r²SCAN gives sarabauite CaSb₁₀O₁₀S₆ an electrons per atom (filled shells, S 3p) of 4.6 and a band centre from the valence band top (filled shells, S 3p) of -2.06 eV.